First-principles data

Crystal  Symmetry  Case  Theory  Remark  Result
SrAgCuGe2  #119  Al(Ge), 25% Al-doped  DFT-PBEsol  -  electronic density of states near the Fermi level (within about 0.4 eV) 0.342 states/eV per atom
Sc4PS4  #87  V(Sc)^0, 36-atom supercell  r2SCAN+rVV10  -  electronic density of states near the Fermi level (within about 0.4 eV) 0.160 states/eV per atom
Mg2CoZn3  #166  V(Co)^0, 24-atom supercell  PBEsol+SOC  -  electronic density of states near the Fermi level (within about 0.4 eV) 0.494 states/eV per atom; net spin magnetic moment per cell 1.005 μ_B; largest local spin magnetic moment μ_spin 0.311 μ_B; maximum absolute local orbital moment 0.030 μ_B
In4BSb5  #8  V(Sb)^0 (next to 4 In), 30-atom supercell  DFT-PBEsol  -  electronic density of states near the Fermi level (within about 0.4 eV) 0.262 states/eV per atom
tungsten hemiboride  #140  Ge(W), substitution level 1/16  DFT-PBEsol  -  electronic density of states near the Fermi level (within about 0.4 eV) 0.499 states/eV per atom
Sr2Pt6BP  #166  V(Sr)^0, 30-atom supercell  DFT-r2SCAN  -  electronic density of states near the Fermi level (within about 0.4 eV) 0.321 states/eV per atom
ScTi5N6  #12  S(N) (site 2 of 2), substitution level 1/24  DFT-PBEsol  -  electronic density of states near the Fermi level (within about 0.4 eV) 0.385 states/eV per atom
yttrium disilicide  #191  Ir(Si), 6.25% Ir-doped  DFT-PBEsol  -  electronic density of states near the Fermi level (within about 0.4 eV) 0.407 states/eV per atom
Hf6GaSb2  #189  Bi(Sb), substitution level 1/6  rMS-RPBEl  -  electronic density of states near the Fermi level (within about 0.4 eV) 0.395 states/eV per atom
Mg3YRhNi7  Cm  Ca substituting for Mg (next to 1 Mg, 9 Ni, 3 Rh and 3 Y), 1 in 9  AM05  -  electronic density of states near the Fermi level (within about 0.4 eV) 0.930 states/eV per atom
Hf3Ta2S3Se7  #156  V(Ta)^0 (site 2 of 2), 45-atom supercell  DFT-r2SCAN  -  electronic density of states near the Fermi level (within about 0.4 eV) 0.229 states/eV per atom
Ga3AlN2As2  #6  As(N)^0 (next to 1 Al and 3 Ga), 32-atom supercell  r2SCAN+D3(BJ)-ATM  -  electronic density of states near the Fermi level (within about 0.4 eV) 0.075 states/eV per atom
NiSbO2  C2221  neutral Sb vacancy, 32-atom cell  DFT-HSE06  -  electronic density of states near the Fermi level (within about 0.4 eV) 0.036 states/eV per atom; spin polarization near the Fermi level -98.49 %; net spin magnetic moment per cell 11 μ_B; largest local spin magnetic moment μ_spin 1.633 μ_B
TiNb5Mo6  #71  Ti(Mo)^0 (next to 7 Nb and 1 Ti), 24-atom supercell  DFT-r2SCAN  -  electronic density of states near the Fermi level (within about 0.4 eV) 0.904 states/eV per atom
Zr2CoNiPd2Ge3  Amm2  -  DFT-r2SCAN  -  electronic density of states near the Fermi level (within about 0.4 eV) 0.580 states/eV per atom
Ru2Si  #62  Mn(Si), substitution level 1/8  DFT (LDA)  -  electronic density of states near the Fermi level (within about 0.4 eV) 0.771 states/eV per atom
Zr3N2  #167  V(N)^0, 30-atom supercell  DFT-r2SCAN  -  electronic density of states near the Fermi level (within about 0.4 eV) 0.536 states/eV per atom
Pd5AuAl6  #10  Au(Pd)^0 (site 2 of 3), 24-atom supercell  DFT-r2SCAN  -  electronic density of states near the Fermi level (within about 0.4 eV) 0.236 states/eV per atom
CaAlSi  #109  Sb(Si), substitution level 1/10  r2SCAN+SOC  -  electronic density of states near the Fermi level (within about 0.4 eV) 0.305 states/eV per atom
CaRhGe2  #12  -  WC  -  electronic density of states near the Fermi level (within about 0.4 eV) 0.500 states/eV per atom
Ca2RhPdN  #123  O(N), substitution level 1/6  DFT-PBEsol  -  electronic density of states near the Fermi level (within about 0.4 eV) 0.458 states/eV per atom
Hf5C4O  #12  -  DFT-PBEsol  -  electronic density of states near the Fermi level (within about 0.4 eV) 0.208 states/eV per atom
Cu2Al3  #164  -  HSE12s  -  electronic density of states near the Fermi level (within about 0.4 eV) 0.227 states/eV per atom
L10 VIr  -  Ta(V), substitution level 1/16  r2SCAN+SOC  -  electronic density of states near the Fermi level (within about 0.4 eV) 1.002 states/eV per atom
Cr2Sn3Si  C2  -  DFT-r2SCAN  not the ground state; doubtful: it relaxed to a cell whose proportions differ from the given one's by over 8%  electronic density of states near the Fermi level (within about 0.4 eV) 0.568 states/eV per atom; spin polarization near the Fermi level 11.71 %; largest local spin magnetic moment μ_spin 3.601 μ_B; excess enthalpy over a mechanical mixture of Fddd CrSi2 and Fddd CrSn2 184.3 meV atom⁻¹
NiZrP2  #129  S(P) (8-fold site), substitution level 1/16  DFT-r2SCAN  -  electronic density of states near the Fermi level (within about 0.4 eV) 0.474 states/eV per atom
MgY2Sc  #99  Mg(Sc)^0, 32-atom supercell  r2SCAN+SOC  -  electronic density of states near the Fermi level (within about 0.4 eV) 1.304 states/eV per atom
SnGe3Te4  #38  -  r2SCAN+rVV10  -  electronic density of states near the Fermi level (within about 0.4 eV) 0.247 states/eV per atom
HfZrNb2N4  #187  -  MGGAC  -  electronic density of states near the Fermi level (within about 0.4 eV) 0.363 states/eV per atom
Zr3CuAl3Si2  #157  -  DFT (LDA)  doubtful: the average over energy may be far from the value at the Fermi level itself, and can even change the other way  electronic density of states near the Fermi level (within about 0.4 eV) 0.408 states/eV per atom
AuCu2Zn  I4/mmm  Ga substituting for Au, 1 in 8  r2SCAN+D3(BJ)-ATM  -  electronic density of states near the Fermi level (within about 0.4 eV) 0.281 states/eV per atom
SnGe3  R3m  -  OFR2  -  electronic density of states near the Fermi level (within about 0.4 eV) 0.068 states/eV per atom